The etch step *Ta + *OH + HF(g) + NH3(g) → *Ta-F + H2O(g) + NH3(g) (HF turning OH into H2O, with NH3 as the proton's relay) on Ta2O5 (amorphous, OH surface density 4.7/nm²) (at a site with one Ta that starts bonded to O at 1.88, O at 1.89, O at 1.90, O at 1.91 and O at 2.05 Å, 1.27 nm² cell) was studied in r²SCAN+rVV10 (remark: one patch of a glass that a learned potential made; the surface is metastable, as it has a lower form), where its shift in the out-of-plane dipole per cell relative to the pre-step surface (positive toward vacuum, after reaction and loss of any volatile product) equals -0.30 e Å.
The etch step (*O)2SiF2 + HF(g) + HF(g) → (*O)SiF3 + *OH + HF(g) (HF breaking the Si-O back bond, with a second HF as the proton's relay; once the site has reacted with 1 HF) on α-cristobalite SiO2(101) surface with 4.9 NH2 groups per nm² (1.63 nm² cell) was studied in r²SCAN+rVV10 (remark: the surface is metastable, as it has a lower form), where its shift in the out-of-plane dipole per cell relative to the pre-step surface (positive toward vacuum, after reaction and loss of any volatile product) equals 0.04 e Å.
Within r²SCAN+rVV10, the etch step (*N)2(*NH)SiCl + HCl(g) → (*N)(*NH)SiCl2 + *NH (HCl breaking the Si-N back bond (to *N)) on β-Si3N4(0001) with 6.0 Cl and 6.0 NH per nm² (1.50 nm² cell) (remark: the saddle covers only a later part of the step; the saddle may be that of another motion) is found to have a Δμ_⊥ per cell (initial surface → TS, outward positive) of -0.14 e Å.
The etch step CF3I(g) → CF3 (on 1 Si) + I (on 1 Si) (CF3I breaking its C-I bond) on bare Si(100), with buckled dimers (p(2×2)) (1.18 nm² cell) was studied in r²SCAN+rVV10, where its Δμ_⊥ per cell (initial surface → TS, outward positive) equals 0.01 e Å, its partial atomic charge (Hirshfeld) of the reacting Si in the transition structure equals 0.04 e, its partial atomic charge (Hirshfeld) of the reacting C in the transition structure equals 0.22 e, its partial atomic charge (Hirshfeld) of the reacting I in the transition structure equals 0.06 e and its dipole change Δμ per cell along the outward surface normal (adsorbed-product state minus starting surface) equals -0.17 e Å.
The etch step ClF3(g) → ClF (on 1 N) + 2 F (each on 1 Ga) (ClF3 breaking its Cl-F bond) on bare (10-10)-oriented GaN substrate (0.99 nm² cell) was studied in r²SCAN+rVV10 (remark: the path was followed in a higher electronic state), where its dipole change Δμ per cell along the outward surface normal (adsorbed-product state minus starting surface) equals -0.87 e Å.
The reaction Zn(C2H5)2(g) + H* → ZnC2H5* + C2H6(g) (exchange with a surface group; the molecule's C atom bonds to the surface group's H atom, and the rest of the molecule stays on the surface) at a surface N atom on AlN (000-1) surface, H-covered (H on three top atoms in four, 1.00 nm² cell) was studied in r²SCAN+rVV10, where its Δμ_⊥ per cell (TS minus unreacted surface, positive toward vacuum) equals -0.28 e Å and its shift in the cell's dipole toward the vacuum after the step and purge of any gaseous product, referenced to the pre-step surface equals -0.29 e Å.
The etch step (*Ge)(*Si)(*SiH)GeH + HF(g) → (*Si)(*SiH)GeHF + *GeH (HF breaking the Ge-Ge back bond) on Si0.5Ge0.5(100)-(2×1):H (one H per dimer atom) (at the Ge that starts bonded to H at 1.54, Si at 2.40, Si at 2.46 and Ge at 2.44 Å, whose 2.44 Å bond breaks, 1.22 nm² cell) was studied in r²SCAN+rVV10 (remark: one random arrangement of the alloy), where its Δμ_⊥ per cell (initial surface → TS, outward positive) equals -0.09 e Å, its partial atomic charge (Hirshfeld) of the reacting F in the transition structure equals -0.15 e, its partial atomic charge (Hirshfeld) of the reacting H in the transition structure equals 0.05 e and its dipole change Δμ per cell along the outward surface normal (adsorbed-product state minus starting surface) equals -0.18 e Å.
The etch step *GaBr2 + Br2(g) → *GaBr2-Br + Br (on 1 P), where Br is shared with Ga (Br2 splitting its Br-Br bond; once the site has reacted with 2 Br2) on bare (110)-oriented GaP substrate (1.25 nm² cell) was studied in r²SCAN+rVV10, where its dipole change Δμ per cell along the outward surface normal (adsorbed-product state minus starting surface) equals 0.06 e Å.
A neutral As atom on Si's site in clean Si(001)-2×1, strained by −1.5% in its plane (2.29 nm² cell) was studied in r²SCAN+rVV10 (remark: a carrier lies partly on the slab's underside), where its change in the cell's outward dipole (with As in the top atomic layer, from the slab with As in the ninth atomic layer) equals 0.65 e Å, its change in the cell's outward dipole (with As in the second atomic layer, from the slab with As in the ninth atomic layer) equals 0.40 e Å, its change in the cell's outward dipole (with As in the third atomic layer (between the dimer rows), from the slab with As in the ninth atomic layer) equals 0.55 e Å, its change in the cell's outward dipole (with As in the third atomic layer (under a dimer row), from the slab with As in the ninth atomic layer) equals 0.56 e Å, its change in the cell's outward dipole (with As in the fourth atomic layer (between the dimer rows), from the slab with As in the ninth atomic layer) equals 0.47 e Å and its change in the cell's outward dipole (with As in the fourth atomic layer (under a dimer row), from the slab with As in the ninth atomic layer) equals 0.51 e Å.